First-principles data

We ran ωB97X-D3(BJ) on the reactant complex of the gas-phase abstraction Cu(iPr-amd) + CH3 → Cu(CH3CH(CH3)NC(CH3)NC(CH3)CH3) + CH4 (doublet; iPr-amd: N,N'-diisopropylacetamidinate) and found that its C-H internuclear distance for the bond broken in going from reactants to products is 1.14 Å, its MBO of the C–H bond that breaks in the reaction is 0.80, its r(C–H) for the bond made in the reaction is 2.86 Å and its C-H Mayer bond order (bond formed by the reaction) is 0.00.
When the transition state of the gas-phase abstraction Ru(CH2CHCHCH2)(PhEt) + H → Ru(cyclo[C(CHCH3)CHCHCHCHCH])(CH2CHCHCH2) + H2 (doublet path; PhEt: ethylbenzene) is calculated with ωB97X-D3(BJ), the bond-breaking C···H distance is 1.29 Å, the Mayer bond index of the breaking C···H bond is 0.54, the H–H bond-forming distance is 1.00 Å and the MBO(H–H) for the bond being formed is 0.44.
When the gas-phase abstraction Sc(MeCp)3 + H → Sc(cyclo[C(CH2)CHCHCHCH])(MeCp)2 + H2 is calculated with ωB97X-D3(BJ), the reacting C-H bond length in reactant 1 is 1.10 Å, the Mayer's bond order for the reacting carbon-hydrogen bond in the first-listed reactant is 0.96, the Hirshfeld charge q_Sc in reactant 1 is 0.42 e and the q(C) at the reaction center of reactant 1 (Hirshfeld) is -0.11 e.
When the formation of Zn(CH2)(CH3) and H2 from Zn(CH3)2 and a free H atom via gas-phase abstraction is calculated with ωB97X-D3(BJ), the reacting C-H bond length in reactant 1 is 1.10 Å, the Mayer's bond order for the reacting carbon-hydrogen bond in the first-listed reactant is 0.96, the Hirshfeld charge q_Zn in reactant 1 is 0.48 e and the q(C) at the reaction center of reactant 1 (Hirshfeld) is -0.32 e.
When the reactant complex (RC) for the abstraction AlH(CH3)2(g) + Cl(g) → AlH(CH2)(CH3)(g) + HCl(g) (doublet state) is calculated with ωB97X-D3(BJ), the C-H internuclear distance for the bond broken in going from reactants to products is 1.09 Å, the MBO of the C–H bond that breaks in the reaction is 0.95, the r(Cl–H) for the bond made in the reaction is 3.32 Å and the Cl-H Mayer bond order (bond formed by the reaction) is 0.00.
We ran PBE0-D3(BJ) on gaseous CH3Br and found that its d_C-H (central atom-ligand bond) is 1.085 Å, its d_C-Br (central atom-ligand bond) is 1.932 Å, its IAO atomic charge at the C centre is -0.57 e and its q(C) of the central atom from Bader analysis is 0.00 e.
When the post-reaction complex in the gas-phase reaction of Si(OCH3)3(CH2CH2CH3) with Si(O)(OSiH3)3 to give Si(OCH3)3(CH2CHCH3) and Si(OH)(OSiH3)3 (doublet; second reactant: a molecular model of a non-bridging oxygen, which is an Si-O radical; surface modeled: silica) is calculated with ωB97X-D3(BJ), the C-H internuclear distance for the bond broken in going from reactants to products is 3.79 Å, the MBO of the C–H bond that breaks in the reaction is 0.00, the r(O–H) for the bond made in the reaction is 0.98 Å and the O-H Mayer bond order (bond formed by the reaction) is 0.91.
We ran ωB97X-D3(BJ) on the reactant complex of the gas-phase abstraction Ir(MeCp)(chd) + H → Ir(cyclo[CH2CHCHCHCHCH])(MeCp) + H2 (doublet; chd: 1,3-cyclohexadiene) and found that its C-H internuclear distance for the bond broken in going from reactants to products is 1.10 Å, its MBO of the C–H bond that breaks in the reaction is 0.92, its H–H distance (bond formed in the reaction) is 2.15 Å and its H–H Mayer bond order (bond formed in the reaction) is 0.00.
We ran ωB97X-D3(BJ) on the gas-phase abstraction Ru(CH2CHCHCH2)(PhEt) + Cl → Ru(cyclo[C(CH2CH2)CHCHCHCHCH])(CH2CHCHCH2) + HCl (PhEt: ethylbenzene) and found that its reacting C-H bond length in reactant 1 is 1.10 Å, its Mayer's bond order for the reacting carbon-hydrogen bond in the first-listed reactant is 0.97, its Hirshfeld charge q_Ru in reactant 1 is 0.32 e and its q(C) at the reaction center of reactant 1 (Hirshfeld) is -0.12 e.
When the reactant complex of the gas-phase abstraction Ru(C6H6)(chd) + CH3 → Ru(cyclo[CH2CHCHCHCHCH])(C6H6) + CH4 (doublet; chd: 1,3-cyclohexadiene) is calculated with ωB97X-D3(BJ), the C-H internuclear distance for the bond broken in going from reactants to products is 1.10 Å, the MBO of the C–H bond that breaks in the reaction is 0.94, the r(C–H) for the bond made in the reaction is 3.18 Å and the C-H Mayer bond order (bond formed by the reaction) is 0.00.
When the gas-phase abstraction Ru(EtCp)(dmpd) + OH → Ru(cyclo[C(CHCH3)CHCHCHCH])(dmpd) + H2O (dmpd: 2,4-dimethylpentadienyl) is calculated with ωB97X-D3(BJ), the reacting C-H bond length in reactant 1 is 1.10 Å, the Mayer's bond order for the reacting carbon-hydrogen bond in the first-listed reactant is 0.94, the Hirshfeld charge q_Ru in reactant 1 is 0.34 e and the q(C) at the reaction center of reactant 1 (Hirshfeld) is -0.07 e.
When the transition state of the gas-phase abstraction Al(CH3CH(CH3)O)(CH3)2 + CH3 → Al(CH3CH(CH3)O)(CH2)(CH3) + CH4 (via the spin-doublet route) is calculated with ωB97X-D3(BJ), the bond-breaking C···H distance is 1.30 Å, the Mayer bond index of the breaking C···H bond is 0.56, the incipient C–H bond distance is 1.41 Å and the Mayer bond order of the developing carbon–hydrogen bond is 0.48.
We ran ωB97X-D3(BJ) on the transition state of the gas-phase abstraction Zn(C2H5)2 + OH → Zn(CH3CH)(C2H5) + H2O (doublet path) and found that its bond-breaking C···H distance is 1.40 Å, its Mayer bond index of the breaking C···H bond is 0.48, its incipient O–H bond distance is 1.25 Å and its Mayer bond order of the developing oxygen–hydrogen bond is 0.42.
When gaseous CH2CCH2 is calculated with PBE0-D3(BJ), the carbon-hydrogen bond length is 1.08 Å and the C-C distance is 1.30 Å.
We ran ωB97X-D3(BJ) on the reactant complex of the gas-phase abstraction Al(CH3CH(CH3)O)(CH3)2 + OH → Al(CH3C(CH3)O)(CH3)2 + H2O (doublet state) and found that its C-H internuclear distance for the bond broken in going from reactants to products is 1.11 Å, its MBO of the C–H bond that breaks in the reaction is 0.93, its r(O–H) for the bond made in the reaction is 3.27 Å and its O-H Mayer bond order (bond formed by the reaction) is 0.00.
We ran ωB97X-D3(BJ) on the reactant complex of the gas-phase abstraction Ru(cymene)(chd) + OH → Ru(cyclo[C(CH(CH3)2)CHCHC(CH2)CHCH])(chd) + H2O (doublet; chd: 1,3-cyclohexadiene, cymene: p-cymene) and found that its C-H internuclear distance for the bond broken in going from reactants to products is 1.10 Å, its MBO of the C–H bond that breaks in the reaction is 0.96, its r(O–H) for the bond made in the reaction is 2.52 Å and its O-H Mayer bond order (bond formed by the reaction) is 0.00.
We ran ωB97X-D3(BJ) on the transition state of the gas-phase oxidative addition Rh(acac) + CH4 → RhH(acac)(CH3) (singlet path; acac: acetylacetonate) and found that its bond-breaking C···H distance is 1.60 Å, its Mayer bond index of the breaking C···H bond is 0.27, its incipient Rh–C bond distance is 2.08 Å, its Mayer bond order of the developing rhodium–carbon bond is 0.79, its incipient Rh–H bond distance is 1.53 Å and its Mayer bond order of the developing rhodium–hydrogen bond is 0.74.
When the reactant complex of the gas-phase abstraction Ni(acac)2 + Cl → Ni(CH3C(O)CHC(CH2)O)(acac) + HCl (quartet; acac: acetylacetonate) is calculated with ωB97X-V, the C-H internuclear distance for the bond broken in going from reactants to products is 1.10 Å, the MBO of the C–H bond that breaks in the reaction is 0.95, the r(Cl–H) for the bond made in the reaction is 3.82 Å and the Cl-H Mayer bond order (bond formed by the reaction) is 0.00.
When the bimolecular oxidative-addition reaction between Co(CO)2(NO)(g) and CH4(g) producing CoH(CH3)(CO)2(NO)(g) is calculated with ωB97X-D3(BJ) (remark: spin-contaminated; a species has a lower, rearranged form; the path may end in a higher isomer of the product), the C–H distance in the product (broken bond) is 3.52 Å, the MBO of the broken C–H bond in the product is 0.06, the interatomic distance R(Co-C) of the newly created bond in the product is 2.03 Å, the product Mayer bond order for the newly created Co–C bond is 0.83, the interatomic distance R(Co-H) of the newly created bond in the product is 1.50 Å and the product Mayer bond order for the newly created Co–H bond is 0.69.
We ran ωB97X-D3(BJ) on the reactant complex of the gas-phase reaction Ru(C2H5)Cp(CO)2 + Si(O)(OSiH3)3 → Ru(C2H4)Cp(CO)2 + Si(OH)(OSiH3)3 (doublet; second reactant: a molecular model of a non-bridging oxygen, which is an Si-O radical; surface modeled: silica) and found that its C-H internuclear distance for the bond broken in going from reactants to products is 1.10 Å, its MBO of the C–H bond that breaks in the reaction is 0.97, its r(O–H) for the bond made in the reaction is 5.23 Å and its O-H Mayer bond order (bond formed by the reaction) is 0.00.
When the gas-phase abstraction Ru(Me-amd)2(CO)2 + H → Ru(CH3NC(CH2)NCH3)(Me-amd)(CO)2 + H2 (Me-amd: N,N'-dimethylacetamidinate) is calculated with ωB97X-D3(BJ), the reacting C-H bond length in reactant 1 is 1.10 Å, the Mayer's bond order for the reacting carbon-hydrogen bond in the first-listed reactant is 0.95, the Hirshfeld charge q_Ru in reactant 1 is 0.42 e and the q(C) at the reaction center of reactant 1 (Hirshfeld) is -0.10 e.
We ran PBE0-D3(BJ) on gaseous CH3Cl and found that its d_C-H (central atom-ligand bond) is 1.086 Å, its d_C-Cl (central atom-ligand bond) is 1.774 Å, its IAO atomic charge at the C centre is -0.52 e and its q(C) of the central atom from Bader analysis is 0.14 e.
When the reactant complex of the gas-phase abstraction Ti(N(CH3)2)3Cp + H → Ti(CH3NCH2)(N(CH3)2)2Cp + H2 (doublet state) is calculated with ωB97X-D3(BJ), the C-H internuclear distance for the bond broken in going from reactants to products is 1.11 Å, the MBO of the C–H bond that breaks in the reaction is 0.94, the H–H distance (bond formed in the reaction) is 2.97 Å and the H–H Mayer bond order (bond formed in the reaction) is 0.00.
We ran PBE0-D3(BJ) on gaseous CH3NCO and found that its carbon-hydrogen bond length is 1.09 Å, its nearest-neighbour C–N distance is 1.190 Å, its d_max(C-N) is 1.43 Å and its carbon-oxygen bond length is 1.17 Å.
We ran ωB97X-D3(BJ) on the reactant complex of the gas-phase abstraction Cu(iPr-amd) + Cl → Cu(CH3CH(CH2)NC(CH3)NCH(CH3)CH3) + HCl (doublet; iPr-amd: N,N'-diisopropylacetamidinate) and found that its C-H internuclear distance for the bond broken in going from reactants to products is 1.10 Å, its MBO of the C–H bond that breaks in the reaction is 0.96, its r(Cl–H) for the bond made in the reaction is 3.51 Å and its Cl-H Mayer bond order (bond formed by the reaction) is 0.00.
When the transition state of the gas-phase abstraction Rh(EtCp)(chd) + H → Rh(cyclo[C(CHCH3)CHCHCHCH])(chd) + H2 (doublet path; chd: 1,3-cyclohexadiene) is calculated with ωB97X-D3(BJ), the bond-breaking C···H distance is 1.28 Å, the Mayer bond index of the breaking C···H bond is 0.56, the H–H bond-forming distance is 1.02 Å and the MBO(H–H) for the bond being formed is 0.41.
When the transition state of the gas-phase oxidative addition Ru(C2H5)Cp(CO) + CH4 → RuH(C2H5)(CH3)Cp(CO) (step 2 of 2 along the singlet reaction coordinate) is calculated with ωB97X-D3(BJ), the C-H internuclear distance for the bond broken in going from reactants to products is 1.59 Å, the MBO of the C–H bond that breaks in the reaction is 0.27, the r(Ru–C) for the bond made in the reaction is 2.19 Å, the Ru-C Mayer bond order (bond formed by the reaction) is 0.72, the r(Ru–H) for the bond made in the reaction is 1.57 Å and the Ru-H Mayer bond order (bond formed by the reaction) is 0.64.
We ran ωB97X-D3(BJ) on the reactant complex of the gas-phase abstraction Ru(dmbd)(CO)3 + CH3 → Ru(CH3C(CH2)C(CH2)CH2)(CO)3 + CH4 (doublet; dmbd: 2,3-dimethylbutadiene) and found that its C-H internuclear distance for the bond broken in going from reactants to products is 1.10 Å, its MBO of the C–H bond that breaks in the reaction is 0.95, its r(C–H) for the bond made in the reaction is 2.84 Å and its C-H Mayer bond order (bond formed by the reaction) is 0.00.
When the gas-phase abstraction Ru(CH3)Cp(CO)2 + OH → Ru(CH2)Cp(CO)2 + H2O is calculated with ωB97X-D3(BJ), the reacting C-H bond length in reactant 1 is 1.10 Å, the Mayer's bond order for the reacting carbon-hydrogen bond in the first-listed reactant is 0.96, the Hirshfeld charge q_Ru in reactant 1 is 0.33 e and the q(C) at the reaction center of reactant 1 (Hirshfeld) is -0.25 e.
When the complex formed between Zn(CH3)2 and CH3 prior to the gas-phase abstraction yielding Zn(CH2)(CH3) and CH4 (doublet state) is calculated with ωB97X-D3(BJ), the C-H internuclear distance for the bond broken in going from reactants to products is 1.10 Å, the MBO of the C–H bond that breaks in the reaction is 0.95, the r(C–H) for the bond made in the reaction is 3.36 Å and the C-H Mayer bond order (bond formed by the reaction) is 0.00.
We ran ωB97X-D3(BJ) on the transition state of the gas-phase abstraction Si(CH3)3(N(CH3)2) + OH → Si(CH2)(CH3)2(N(CH3)2) + H2O (doublet path) and found that its bond-breaking C···H distance is 1.24 Å, its Mayer bond index of the breaking C···H bond is 0.62, its incipient O–H bond distance is 1.29 Å and its Mayer bond order of the developing oxygen–hydrogen bond is 0.40.
When the gas-phase abstraction Ru(EtCp)(dmpd) + CH3 → Ru(cyclo[C(CH2CH2)CHCHCHCH])(dmpd) + CH4 (dmpd: 2,4-dimethylpentadienyl) is calculated with ωB97X-D3(BJ), the reacting C-H bond length in reactant 1 is 1.10 Å, the Mayer's bond order for the reacting carbon-hydrogen bond in the first-listed reactant is 0.97, the Hirshfeld charge q_Ru in reactant 1 is 0.34 e and the q(C) at the reaction center of reactant 1 (Hirshfeld) is -0.12 e.